compound & space group & functional & result \\
\hline
Ni$_{6}$SnFe & P4/mmm, No. 123 & MACE-MPA-0 (machine-learned potential) & atomic volume 12.0 Å³ per atom \\
Ni$_{12}$PtFe$_{3}$ & P4/mmm, No. 123 & r²SCAN+rVV10 & theoretical band gap E$_{g}$ 0.00 eV \\